Simulation summary

- a-Al2O3-coated a-SiO2, O atom (bonded to 3 Al at 1.77 to 1.88 Å; 2.3 Å from the defect's centre; 3.7 Å into the amorphous Al2O3 from the interface) at interstitial H (charge -1; 2.2 Å into the amorphous Al2O3 from the interface) in a stack: r²SCAN ΔSCF on HSE06 geometries (remark: atoms' shifts narrowly missed their lab check; one small model of the interface; includes a wider rearrangement of the stack) O 1s BE shift vs. the same atom without the defect 0.45 eV
- low-density a-InGaZnO4 model with ρ = 4.75 g·cm⁻³, hydroxyl's O at interstitial H (charge -1; with two electrons trapped on metals): LAK ΔSCF on r²SCAN geometries (remark: a learned potential made the glass; without the cell's charged background, about 0.2 eV higher per unit of positive charge; some sites may ionize in a larger cell; some sites include a lasting rearrangement of the glass; most sites are probably less stable than at charge +1) mean core-level binding-energy shift ΔE_B of O 1s (6 sites bonded to 1 In and 1 Zn, zero at the O average of the defect-free film) 0.68 eV, mean core-level binding-energy shift ΔE_B of O 1s (3 sites bonded to 1 In and 2 Zn, zero at the O average of the defect-free film) 1.73 eV
- corundum (aluminum(III) oxide), Al vacancy paired with a F substitutional on O (V_Al–F_O), charge -2, atom: O with 3 Al at 1.76 to 1.84 Å, 2.1 Å from the defect: PBEsol ΔSCF on r²SCAN geometries (remark: such values missed their lab check) O 1s binding energy shift with respect to the pristine bulk -1.65 eV
- amorphous In-Ga-Zn oxide (In:Ga:Zn = 3:1:2), O atom (neighbours In at 2.10 Å (which has 5 O), In at 2.19 Å (5 O), In at 2.20 Å (6 O), In at 2.22 Å (6 O)), defect-free, quenched sample 1: HSE06 ΔSCF on r²SCAN geometries (remark: not checked against measurements; a learned potential made the glass) XPS chemical shift ΔE_b of the O 1s level relative to its mean in the defect-free film 0.26 eV
- beta-gallium sesquioxide (C2/m, no. 12), O self-interstitial paired with the O self-interstitial (O_i–O_i), charge +2, on the O site with 3 Ga at 1.84 to 1.94 Å, atom: O with 2 O at 1.42 to 1.44 Å, part of the defect: HSE06 ΔSCF on r²SCAN geometries (remark: such values missed their lab check) O 1s BE shift referenced to the mean over O sites in the pristine host 5.94 eV
- amorphous oxide of In and Zn in the atomic ratio 5:1, O atom (neighbours In at 2.09 Å (which has 6 O), In at 2.11 Å (6 O), In at 2.19 Å (5 O); 3.45 Å from the defect) at an O vacancy (charge 0; the missing O was bonded to 4 In; nearest metals In at 2.1 Å, In at 2.2 Å, In at 2.6 Å, In at 2.7 Å and Zn at 3.3 Å): LAK ΔSCF on r²SCAN geometries (remark: not checked against measurements; a learned potential made the glass; the structure isn't a minimum in HSE06) XPS chemical shift ΔE_b of the O 1s level relative to its mean in the defect-free film -0.96 eV
- OH-terminated amorphous SiO2 (4.1 OH nm⁻²), O atom (in H2HfO2; bonded to H and Hf; one of 2 alike) of the adsorbed product of the step O-H* + O-Hf(OH)3* → (O)2Hf(OH)2* + H2O (earlier: HfCl4 binds at O-H and loses Cl as HCl, then H2O replaces the grafted group's Cl with OH, releasing HCl (three times)), adsorbed at an areal density of 0.69/nm²: r²SCAN ΔSCF on r²SCAN+rVV10 geometries (remark: not checked against measurements; one small patch, and a learned potential made the glass; the surface is metastable, as it has a lower form; the product may have lower forms) O 1s BE shift from O with 2 bonded H neighbors in H2O vapor -1.94 eV, O 1s BE shift, initial-state part (reference: O bonded to 2 H in gas-phase H2O) 0.46 eV, final-state component ΔE_final of the O 1s shift from O bonded to 2 H in H2O gas -2.40 eV
- magnesium monoxide (MgO) (Fm-3m, no. 225), Y substitutional on Mg (Y_Mg), charge +1, atom: O with 5 Mg at 2.05 to 2.16 Å and 1 Y at 2.19 Å, 2.2 Å from the defect: r²SCAN ΔSCF (remark: such values missed their lab check) O 1s binding energy shift with respect to the pristine bulk 0.61 eV, initial-state contribution to the O 1s core-level shift relative to the perfect crystal 0.79 eV, final-state term of the O 1s CLS (referenced to the defect-free bulk) -0.18 eV
- bare Ru(0001) surface, O atom (in C9H9O3Ru; bonded to C; one of 3 alike) of the adsorbed product of the step Ru(dmbd)(CO)3 → C9H9O3Ru* + H* (Ru(dmbd)(CO)3 dissociates at a C-H bond of one of the diene's methyls; dmbd = 2,3-dimethylbutadiene), adsorbed at an areal density of 0.99/nm²: RPBE ΔSCF on r²SCAN+rVV10 geometries (remark: not checked against measurements; the product may have lower forms; a charge-transfer final state, so the main line may lie higher) shift in oxygen 1s binding energy, after addition of the substrate's work function before adsorption, from that of oxygen bonded to carbon in Ru(dmbd)(CO)3 vapour -0.87 eV
- a-HfO2-coated a-SiO2, O atom (bonded to 3 Hf at 2.05 to 2.29 Å; 2.8 Å from the defect's centre; 1.7 Å into the amorphous HfO2 from the interface) at Ti on Hf's site (charge -3; spin moment 1 μB; at the interface) in a stack: HSE06 ΔSCF (remark: atoms' shifts narrowly missed their lab check; one small model of the interface; the mean of any spin-split line; includes a wider rearrangement of the stack; atoms move off their sites) ΔE_B(O 1s) referenced to the average line position inside the a-HfO2 layer without the defect -1.05 eV
- amorphous 3:1:1 indium-gallium-zinc oxide, O atom (of a hydroxyl; neighbours Zn at 2.12 Å (which has 4 O), In at 2.22 Å (6 O), In at 2.23 Å (5 O); H at 0.975 Å; 0.97 Å from the defect) at interstitial H (charge +1; as a hydroxyl; nearest metals In at 2.5 Å, Zn at 2.6 Å, In at 2.8 Å, In at 2.8 Å and Zn at 2.8 Å): LAK ΔSCF on r²SCAN geometries (remark: a learned potential made the glass; includes a lasting rearrangement of the glass; without the cell's charged background, about 0.2 eV higher per unit of positive charge) XPS chemical shift ΔE_b of the O 1s level relative to its mean in the defect-free film 1.80 eV
- amorphous In-Ga-Zn oxide (In:Ga:Zn = 2:1:1), O atom (neighbours Zn at 1.92 Å (which has 4 O), Zn at 2.08 Å (4 O), In at 2.14 Å (5 O), In at 2.15 Å (5 O); 3.33 Å from the defect) at an O vacancy (charge +2; the missing O was bonded to 3 In and 1 Zn; nearest metals Zn at 2.1 Å, In at 2.2 Å, In at 2.8 Å, In at 2.9 Å and Ga at 3.1 Å): LAK ΔSCF on r²SCAN geometries (remark: not checked against measurements; a learned potential made the glass; includes a lasting rearrangement of the glass; without the cell's charged background, about 0.2 eV higher per unit of positive charge) XPS chemical shift ΔE_b of the O 1s level relative to its mean in the defect-free film 0.36 eV
- monoclinic ZrO2 (P21/c), Bi on Zr's site, charge -1, atom: O with 3 Zr at 2.13 to 2.22 Å and 1 Bi at 2.42 Å, 2.4 Å from the defect: PBEsol ΔSCF on r²SCAN geometries (remark: such values missed their lab check) ΔE_B(O 1s) relative to the same site in the perfect lattice -0.50 eV, O 1s BE shift referenced to the mean over O sites in the pristine host -0.28 eV
- amorphous oxide of In and Zn in the atomic ratio 1:1, O atom (neighbours Zn at 2.05 Å (which has 4 O), In at 2.13 Å (5 O), In at 2.13 Å (5 O), In at 2.14 Å (6 O); 2.67 Å from the defect) at an O vacancy (charge 0; the missing O was bonded to 3 In and 1 Zn; nearest metals Zn at 1.9 Å, In at 2.1 Å, In at 2.2 Å, In at 2.7 Å and Zn at 3.3 Å): LAK ΔSCF on r²SCAN geometries (remark: not checked against measurements; a learned potential made the glass; the structure isn't a minimum in HSE06; it may ionize in a larger cell) XPS chemical shift ΔE_b of the O 1s level relative to its mean in the defect-free film -0.07 eV
- amorphous 2:1:2 indium-gallium-zinc oxide, O atom (neighbours In at 2.11 Å (which has 5 O), In at 2.18 Å (6 O), In at 2.18 Å (6 O), In at 2.46 Å (6 O)), pristine, quenched model 2: LAK ΔSCF on r²SCAN geometries (remark: not checked against measurements; a learned potential made the glass) XPS chemical shift ΔE_b of the O 1s level relative to its mean in the defect-free film -0.16 eV
- hydroxylated m-HfO2(-111) with terminal and bridging OH coverages of 2.3 and 2.3 nm⁻², O atom (in C9H21O3Ti; bonded to C and Ti) of the adsorbed product of the step O-H* + Ti(OiPr)4 → O-Ti(OiPr)3* + iPrOH, adsorbed at an areal density of 0.76/nm²: PBEsol ΔSCF on r²SCAN+rVV10 geometries (remark: not checked against measurements; the product may have lower forms) core-level O 1s binding-energy shift (relative to O bonded to C and Ti in gaseous Ti(OiPr)4) -0.22 eV
- a-HfO2-coated a-Al2O3, O atom (bonded to 3 Hf at 2.04 to 2.36 Å; 4.7 Å from the defect's centre; 3.3 Å into the amorphous HfO2 from the interface) at an O vacancy (charge 0; 4.1 Å into the amorphous HfO2 from the interface) in a stack: r²SCAN ΔSCF on HSE06 geometries (remark: atoms' shifts narrowly missed their lab check; one small model of the interface) ΔE_B(O 1s) referenced to the average line position inside the a-HfO2 layer without the defect -0.38 eV
- amorphous oxide of Ga and Zn in the atomic ratio 5:1, O atom (neighbours Ga at 1.82 Å (which has 4 O), Ga at 1.85 Å (4 O), Zn at 2.05 Å (5 O)), pristine, quenched model 2: r²SCAN ΔSCF (remark: not checked against measurements; a learned potential made the glass) XPS chemical shift ΔE_b of the O 1s level relative to its mean in the defect-free film -0.08 eV
- amorphous InGaZnO4 with an amorphous SiO2 overlayer (model #2), O atom (bonded to 1 Si at 1.60 Å and 1 Zn at 1.91 Å with an angle of 124°; 3.2 Å from the defect's centre; 0.1 Å into the amorphous SiO2 from the interface) at an O vacancy with added 2 F (charge 0; 1.5 Å into the amorphous InGaZnO4 from the interface) in a stack: r²SCAN ΔSCF on HSE06 geometries (remark: atoms' shifts narrowly missed their lab check; one small model of the interface; includes a wider rearrangement of the stack) O 1s BE shift vs. the same atom without the defect -0.65 eV
- amorphous 2:2:1 indium-gallium-zinc oxide, O atom (neighbours In at 2.02 Å (which has 5 O), In at 2.06 Å (5 O), In at 2.32 Å (6 O)), pristine, quenched model 3: r²SCAN ΔSCF (remark: not checked against measurements; a learned potential made the glass) XPS chemical shift ΔE_b of the O 1s level relative to its mean in the defect-free film -0.15 eV
- a-Al2O3-coated a-InGa3Zn2O8, O atom (bonded to 1 H at 0.99 Å, 1 Ga at 1.96 Å and 1 Zn at 2.21 Å; bonded to the added H; 4.0 Å into the amorphous InGa3Zn2O8 from the interface) at W on Ga's site with added H (charge +3; spin moment 1 μB; 2.7 Å into the amorphous InGa3Zn2O8 from the interface) in a stack: r²SCAN ΔSCF on HSE06 geometries (remark: atoms' shifts narrowly missed their lab check; one small model of the interface; the mean of any spin-split line; includes a wider rearrangement of the stack; a lower structure may be missing) O 1s BE shift vs. the same atom without the defect 2.18 eV
- amorphous oxide of Ga and Zn in the atomic ratio 1:2, O atom (of those within 4 Å) whose 1s level changes most at an O vacancy (charge +2): LAK ΔSCF on r²SCAN geometries (remark: not checked against measurements; a learned potential made the glass; without the cell's charged background, about 0.2 eV higher per unit of positive charge; most sites include a lasting rearrangement of the glass) average O 1s binding energy shift of 7 sites with respect to the O average in the defect-free film 0.53 eV, XPS binding-energy shift of O 1s from the oxygen average in the defect-free film (lowest value among 7 sites) -0.04 eV, O 1s chemical shift with respect to the average O 1s binding energy in the defect-free film, highest of 7 sites 1.28 eV
- amorphous 1:1:2 indium-gallium-zinc oxide, O atom (neighbours Ga at 1.88 Å (which has 4 O), In at 2.06 Å (5 O), In at 2.19 Å (6 O)), pristine, quenched model 2: HSE06 ΔSCF on r²SCAN geometries (remark: not checked against measurements; a learned potential made the glass) XPS chemical shift ΔE_b of the O 1s level relative to its mean in the defect-free film 0.17 eV
- (001)Si/SiO2 structure, O atom (bonded to 2 Si at 1.61 to 1.62 Å with an angle of 139°; 5.7 Å into the amorphous SiO2 from the interface) in a stack: PBEsol ΔSCF on HSE06 geometries (remark: atoms' shifts narrowly missed their lab check; one small model of the interface) O 1s CLS vs. mean BE inside a-SiO2 -0.04 eV, O 1s XPS shift (initial-state part, referenced to the average peak position inside the amorphous SiO2 film) -0.03 eV, core-hole screening contribution to the O 1s shift with respect to the average line in the interior of the amorphous SiO2 -0.01 eV